Simulation summary

With r2SCAN meta-GGA, we obtain for substitutional Si on the Ga site at the As-core undissociated 60° dislocation in GaAs [F-43m] (Burgers vector 1/2⟨110⟩, line along ⟨110⟩, glide plane (111), core structure: glide set, with a 5/7 ring and a single period, one defect per 16.0 Å of line) (remark: this method missed its lab check in Si; includes the potential of a charged line, which depends on the cell) a defect–dislocation interaction energy, attraction counted as positive, Fermi energy 0.16 eV above the valence band edge of 0.52 eV and a defect–dislocation interaction energy, attraction counted as positive, Fermi energy 0.72 eV above the valence band edge of 0.52 eV.
Calculations on the RuO2/o-Hf0.5Zr0.5O2/RuO2 stack in short circuit ((001)-oriented Pca2_1 film, O-terminated (100) electrodes) (8 cation planes thick, ordered alloy, rutile RuO2 strained to fit the film, abrupt single-domain model, polarization counted from cubic fluorite, with 1/2 O removed and 1/2 F added for each outermost cation at its top interface, polarized away from the top interface, planes counted from the interface that the polarization points away from) with r²SCAN+rVV10 (remark: not checked against measurements) yield an average cation Bader charge in cation layer 7 of 2.66 e and an average cation Bader charge in cation layer 8 of 2.62 e.
Calculations on the reaction NH2(g) + H* → NH3(g) (abstraction by a radical) at a surface N adatom on H-terminated GaN(0001)-(2×2) with N adatoms (1.05 nm² cell) with rev-vdW-DF2//r²SCAN+rVV10 (remark: r2SCAN+rVV10 missed its lab check on barriers; the products lie above the transition state; the saddle covers only part of the step; the saddle may be that of another motion) yield an activation barrier, largest rise from a minimum to a saddle of 0.31 eV and an apparent activation energy (TS relative to the separated reactants) of -0.83 eV.
With HSE06 hybrid DFT, we obtain for Zn on Hf's site near the interface of amorphous HfO2 on amorphous InGaZnO4 (0.5 Å into the amorphous HfO2 from interface 2, at a site bonded to 8 O, Fermi level at the VBM of amorphous InGaZnO4, against hcp Zn and hcp Hf) (remark: one site in one model; not converged with the cell's size; a hybrid's energy for a metal is a doubtful reference; not checked against measurements) a formation energy of the 0 charge state of 9.41 eV.
With r²SCAN molecular dynamics, we obtain for the recoil ejection of Mo from the surface of initially bare Mo(100), then modified (added N: 1.3 per nm²) (kick along the outward normal to the Mo atom, which has 9 Mo-Mo and 1 Mo-N bonds to the surface and lies 0.60 Å below the highest atom, 0.79 nm² cell at 0 K) (remark: this method missed its lab check on differences between elements' cohesive energies; r2SCAN probably overstates the slab's magnetism; from the kinematics of one elastic head-on hit from behind, so not a sputtering threshold) a lowest helium ion kinetic energy that can impart the threshold recoil of 43.0 eV, a lowest neon ion kinetic energy that can impart the threshold recoil of 11.5 eV, a lowest argon ion kinetic energy that can impart the threshold recoil of 7.97 eV, a lowest krypton ion kinetic energy that can impart the threshold recoil of 6.65 eV, a lowest xenon ion kinetic energy that can impart the threshold recoil of 6.78 eV and an electron energy at which the maximum energy transfer T_max equals the threshold recoil energy of 235 keV.
Calculations on Ga on Al's site next to a vacancy of O in theta-Al2O3 [C2/m] (in its lowest form at each charge) with HSE06 hybrid DFT (remark: the supercell may bias an open shell's anisotropy; its two charges lie on unlike sites or axes; a charge isn't stable at this strain; not checked against measurements) yield an ε(-1/-2) − E_VBM at +2% biaxial (001) strain of 6.133 eV.
With r²SCAN ΔSCF on r²SCAN+rVV10 geometries, we obtain for a W atom (in F5W; bonded to 5 F, and to Si of the surface) of the adsorbed product of the step Si-H* + WF6 → Si-WF5* + HF on Si0.5Ge0.5(100)-(2×1), with one H on each dimer atom (coverage 0.82 per nm²) (remark: not checked against measurements; one random arrangement of the alloy; the product may have lower forms; less sure, as electrons probably drifted into a level that the hole pulls down; less sure for a transition metal in a compound) a XPS chemical shift of W 4f7/2 vs. W bonded to 6 F in WF6(g) of -5.85 eV and a core-hole screening part of the W 4f7/2 CLS relative to W coordinated to 6 F in an isolated WF6 molecule of -3.78 eV.
With r²SCAN+rVV10, we obtain for a shorted MFM stack of RuAl(110)/o-Hf0.5Zr0.5O2(001) (Pca21)/RuAl(110) (8 cation planes thick, ordered alloy, CsCl-type RuAl strained to fit the film, abrupt single-domain model, polarization counted from cubic fluorite, with 1/2 O removed and 1/2 F added for each outermost cation at its top interface, polarized toward the top interface) (remark: not checked against measurements) a zero-field out-of-plane polarisation of the structure at the film centre, referenced to the cubic fluorite phase of 59.7 μC cm⁻², a D-field in the middle of the film of 61.2 μC cm⁻², a mid-film ε⊥ (vs. bulk clamped to the film's in-plane lattice) of -0.3 % and a mean cation–anion relative polar displacement along the plane normal in the bulk of 0.29 Å.
With rev-vdW-DF2, we obtain for the band of the antisymmetric N-H stretch of hydrogen-bonded NH2 bonded to Si (one mode per cell) at the reacting site after the step N-H* + HfCl4 → N-HfCl3* + HCl on NH2/NH-terminated β-Si3N4(10-10) (4.5 NH2 nm⁻², 4.5 NH nm⁻²) (1.3 nm² cell) (remark: such values missed their lab check in r2SCAN+rVV10; the product may have lower forms) a harmonic normal-mode frequency of 3426 cm^-1.
With G0W0@ωB97X-D3(BJ)//ωB97X-D3(BJ), we obtain for gaseous SiMeBr2 (name: dibromo(methyl)silicon) (remark: not checked against measurements) a BE of occupied level 1 (levels counted from the highest, degeneracies grouped) of 8.5 eV, a BE of occupied level 2 (levels counted from the highest, degeneracies grouped) of 10.7 eV, a BE of occupied level 3 (levels counted from the highest, degeneracies grouped) of 11.0 eV, a BE of occupied level 4 (levels counted from the highest, degeneracies grouped) of 11.1 eV, a BE of occupied level 5 (levels counted from the highest, degeneracies grouped) of 11.6 eV and a BE of occupied level 6 (levels counted from the highest, degeneracies grouped) of 12.0 eV.
With rev-vdW-DF2, we obtain for the band of the bend of OH bonded to Hf (mixed with the bend of OH bonded to two Hf; Hf-O stretch of OH bonded to two Hf; the lower in wavenumber of 2 such; one mode per cell) on amorphous HfO2 with 6.7 OH per nm² (1.2 nm² cell) (remark: such values missed their lab check in r2SCAN+rVV10; one small patch, and a learned potential made the glass) a harmonic normal-mode frequency of 521 cm^-1.
With r²SCAN+rVV10, we obtain for the band of the rock of BH2 bonded to Ge (one mode per cell) at the reacting site after the step BH3(g) → BH2* + H* (at neighbouring atoms of two dimers in one row (bare Si and bare Ge)) on clean 2×1-reconstructed Si(001) surface (2.4 nm² cell) (remark: not checked against measurements; the product may have lower forms) an IR intensity per cell from the dynamic dipole normal to the surface of 0.1 km/mol.
Calculations on an O atom (of a hydroxyl; neighbours In at 2.16 Å (which has 6 O), In at 2.20 Å (6 O), In at 2.36 Å (6 O); H at 0.975 Å; 0.98 Å from the defect) at interstitial H (charge +1; as a hydroxyl; nearest metals In at 2.5 Å, Zn at 2.6 Å, In at 2.6 Å, Zn at 2.7 Å and Zn at 2.8 Å) in In-Ga-Zn oxide (amorphous, 2:1:3 metal atomic ratio) with HSE06 ΔSCF on r²SCAN geometries (remark: a learned potential made the glass; without the cell's charged background, about 0.2 eV higher per unit of positive charge) yield an O 1s BE shift vs. mean O BE of the defect-free film of 1.64 eV.
Calculations on a Zn atom (bonded to 4 O; 3.64 Å from the defect) at interstitial H (charge +1; as a hydroxyl; nearest metals Ga at 2.4 Å, Ga at 2.4 Å, Zn at 2.5 Å, Zn at 2.6 Å and Zn at 2.9 Å) in non-crystalline Ga-Zn oxide of metal composition Ga:Zn = 1:1 with HSE06 on r²SCAN geometries (remark: such values missed their lab check; a learned potential made the glass) yield a ⁶⁷Zn quadrupole coupling constant (C_Q) of 33.4 MHz.
Calculations on an ordered monolayer of the sulfonic acid C12H26O3S (R-SO3H → RSO3* + H*, R = dodecyl, H* on a surface anion) on (001) face of bare monoclinic ZrO2 with rev-vdW-DF2 (remark: not checked against measurements; the surface may rebuild to a lower form; a small difference, which magnifies errors; at one density or more, includes a rearrangement of the surface) yield a grafting energy per additional molecule between grafting densities of 2.48 and 3.73 nm⁻² (negative = favourable) of -3.7 eV.
Calculations on a C atom (in C7H9MgO3; bonded to H and 2 C; C-C 1.37 to 1.44 Å) of the adsorbed product of the step O-Mg(EtCp)* + O3 → O-Mg(EtCpO3)* (earlier: Mg(EtCp)2 binds at O-H and loses EtCp as EtCpH) on low-cristobalite SiO2 (101) facet terminated by single silanols at 4.9/nm² (coverage 0.61 per nm²) with HSE06 ΔSCF on r²SCAN+rVV10 geometries (remark: not checked against measurements; the product may have lower forms) yield a core-level C 1s binding-energy shift (relative to C bonded to H, 2 C and Mg in gaseous Mg(EtCp)2, C-C 1.42 Å, C-Mg 2.32 Å) of 0.51 eV.